Simulation summary

defect chalcopyrite ZnGa$_2$Se$_4$, biaxially strained by +3% in the (001) plane, cell otherwise fixed / PBE / direction-averaged hole mass m$_h$ (harmonic mean) 0.374 m_e / energy difference ΔE with respect to the unstrained lattice 9.758 meV atom⁻¹ / average in-plane normal stress (+ tensile, − compressive) 2.087 GPa
NbZrSi$_2$O$_8$ in I$\bar{4}$m2, no. 119 / PBE / V/N 11.0 Å³ per atom
ZnO in P4$_2$/mnm, no. 136 / vdW-DF / computed electronic band gap 1.15 eV [experiment: ZnO (P63mc): band gap = 3.4 eV (0 K)]
YTaAg$_2$Cu$_8$ in R3m, no. 160 / r2SCAN / heat of formation -0.06 eV/atom
CaCO$_3$ in Pnma, no. 62, (010) biaxial strain, ε = +2% / PBE+D3(BJ) / electron band mass 1.40 m_e
B3N2P in Imm2 / PBE / longest center-to-vertex distance in the B coordination polyhedron 1.669 Å
cubic BaTiO3 in Pm-3m, +1% uniaxial strain along [110] / PBEsol / ρ 6.115 g cm⁻³ / mean nearest-neighbor separation 2.154 Å / minimum first-shell distance around O 1.983 Å / longest center-to-vertex distance in the O coordination polyhedron 1.998 Å / mean lateral strain ε$_{lat}$ -0.225 % [experiment: unstrained BaTiO3 (cubic, Pm-3m): density = 6.02 g/cm³]
C in Cmcm, no. 63 / PBE (remark: without LO-TO splitting) / top zone-centre optical mode 1322 cm-1 [experiment: C (diamond, Fd-3m): highest zone-centre phonon = 1332 cm⁻¹ (single crystal, Raman)]
RbKLa$_2$S$_4$ in C2/m, no. 12 / PBE / heat of formation -1.92 eV/atom
Ti$_3$HfCN$_3$ in R3m, no. 160, (0001) biaxial strain, ε = +2% / PET-OMat-S (machine-learned potential) / V/N 10.6 Å³ per atom
GaB$_5$N$_5$P in P3m1, no. 156, (0001) biaxial strain, ε = +1.2% / PBE / out-of-plane strain normal to (0001) -0.263 %
ZnBiF6 in R-3, -1.2% uniaxial strain along [0001] / PET-MAD-S 1.6 (machine-learned potential) (remark: doubtful: it relaxed to a cell whose proportions differ from the given one's by over 8%) / V/N 14.6 Å³ per atom
YInAlGaO$_6$ in R3, no. 146, (0001) biaxial strain, ε = +1% / PET-OMat-S (machine-learned potential) / V/N 11.2 Å³ per atom
Ga$_3$Al$_3$N$_3$As$_2$P in P31m, no. 157, (0001) biaxial strain, ε = -1.2% / r2SCAN / DOS within ~0.4 eV of E$_F$ 0.096 states/eV per atom / energy difference ΔE with respect to the unstrained lattice 3.167 meV atom⁻¹ / average in-plane normal stress (+ tensile, − compressive) -2.647 GPa
TaNbCN in Pmm2, no. 25 / PBE / DOS within ~0.2 eV of E$_F$ 0.551 states/eV per atom / mean magnitude of the group velocity on the Fermi surface 3.659 10⁵ m/s
ReMo$_3$S$_4$Te$_4$ in P3m1, no. 156 / rVV10 / ρ 7.005 g cm⁻³ / mean nearest-neighbor separation 2.582 Å / lattice parameter a 3.370 Å / c 26.82 Å / average distance from the Re site to its 6 nearest neighbors 2.752 Å